DFT results

| compound | space group | case | method | remark | ⁹¹Zr quadrupole coupling constant C$_Q$ [MHz] | net spin within the atom's Voronoi cell [electrons] |
|---|---|---|---|---|---|---|
| monoclinic zirconia | P2$_1$/c | calcium replacing zirconium neighboring chlorine replacing oxygen, charge 0, spin 1/2, on the O site with 3 Zr at a mean 2.09 Å, about C1 symmetry, nucleus: Zr with 7 O at 2.05 to 2.25 Å, 4.5 Å from the atom with the most spin | PBEsol on HSE06 geometries | this charge is never the stable one | -23.8 | 0.004 |